An In atom (neighbours O at 2.12, 2.17, 2.38, 2.42 and 2.47 Å; nearest metal Ga at 3.01 Å; 2.26 Å from the defect) with the most spin in its sphere at an O vacancy holding one H (charge 0; as H on metal; the missing O was bonded to 2 In, 1 Ga and 1 Zn; nearest metals In at 2.1 Å, Zn at 2.2 Å, In at 2.3 Å, Ga at 3.2 Å and Ga at 3.4 Å) in a-InGaZnO4 model prepared by cooling at 270 K/ps was studied in r2SCAN (remark: a learned potential made the glass; it may ionize in a larger cell; this form is never the stable one in HSE06), where its s-projected atomic spin population (PAW sphere) equals 0.210 electrons, its spin-up minus spin-down p occupancy of the atom's PAW sphere equals 0.064 electrons and its d-orbital spin population in the atom's PAW sphere equals 0.002 electrons.